Calculated properties

polar Pca2₁ phase of HfO2 with 6.25 cat.% Lu and compensating vacancies on 1.56% of O sites, film orientation (111), biaxial strain 0%, alloy model: one Hf30Lu2O63 SQS, domain state: single, tensor axes: 1 = long axis, 3 = P direction from the fluorite reference | LDA (remark: not checked against measurements) | elastic modulus C11 412 GPa | elastic modulus C22 403 GPa | elastic modulus C33 398 GPa | elastic modulus C23 139 GPa | elastic modulus C13 135 GPa | elastic modulus C12 169 GPa